DFT results

brannerite-type V₂MgO₆
functional: r²SCAN+U
mass density: 3.66 g/cm^3
decomposition energy (negative if stable): 12 meV/atom

AlGaZn₂ (space group P4/mmm, no. 123)
functional: r²SCAN, from the Fermi surface
average Drude plasma frequency: 11.68 eV

Ca2Y3Se4I2 (space group P-3m1)
functional: r²SCAN+rVV10
net magnetization: 0.00 μB per atom

W3Si4O8S6 (space group P-62m)
functional: r²SCAN+rVV10
G: 37 GPa
tensile modulus: 93 GPa

HgZr₃ (space group Pm3̄n, no. 223)
functional: r2SCAN meta-GGA
mass density: 9.04 g/cm^3
decomposition energy (negative if stable): -72 meV/atom
E_coh: 4.59 eV/atom
electronic DOS g(EF): 0.73 per eV per atom

MnP-type PtGe
functional: r²SCAN, from the optical spectrum
Drude plasma energy ħω_p: 4.55 eV

Cu3Ag3Sn2 (space group P-6m2)
functional: r2SCAN meta-GGA
E_f: 0.11 eV/atom

Fe₄Co₂TeSe₅ (space group P6̄m2, no. 187), (112̄1) facet
functional: r2SCAN meta-GGA
surface formation energy: 0.50 J m-2

Ni₃CoH₈ (space group Pm3̄m, no. 221), (221) facet, without spin polarization
functional: DFT (PBEsol)
surface formation energy: 0.86 J m-2

TaTi₅Hf₅CoCa₄O₂₈ (space group P1, no. 1)
functional: r²SCAN+rVV10
bulk modulus: 174 GPa

BiIO₆Se (space group P2₁/c, no. 14)
functional: r²SCAN+rVV10
G: 28 GPa
tensile modulus: 70 GPa

Ti₁₆O₃₁ (space group Cm, no. 8)
functional: PBEsol+U, of the electrons alone, at long wavelengths
optical index n: 2.542
refractive index anisotropy (Δn): 0.244